Q: What does r²SCAN+rVV10 give for the NH$_3$ + holey h-BN system (one molecule on a free-standing single layer, six atoms of one ring removed, 6 rim atoms bearing one H apiece) (at the transition state for permeation) (remark: the gas bonds to the opening on its way, and may stay there; the molecule can also react with the sheet)?
A: The aperture widening (mean in-plane retreat of the nearest H atoms from the guest) is 0.14 angstrom and the aperture widening (mean in-plane retreat of the nearest B atoms from the guest) is 0.14 angstrom.